Simulation summary

Within PBE, MgO2Sr (P4/mmm) (remark: doubtful: it includes the strain energy of another functional's geometry) is found to have a mixing energy relative to SrO and MgO in the Fm-3m structure of 344.8 meV atom⁻¹.